r²SCAN molecular dynamics gives the recoil ejection of H from the surface of H/Si(100)-(2×1) (1 H per dimer atom) + HCl (3.4 nm⁻²) (single recoil event of 3.711 eV, H knocked outward at 0° to the surface normal, starting 2.10 Å below the highest atom, 1 H-Si bond to the substrate, 1.18 nm² supercell at 0 K) a F_restoring on H at t = 2.14 fs of 2.97 eV/Å, a F_restoring on H at t = 4.96 fs of 2.45 eV/Å, a F_restoring on H at t = 9.23 fs of 0.77 eV/Å, a F_restoring on H at t = 15.25 fs of 0.30 eV/Å, a F_restoring on H at t = 22.88 fs of 0.11 eV/Å and a F_restoring on H at t = 33.13 fs of 0.04 eV/Å.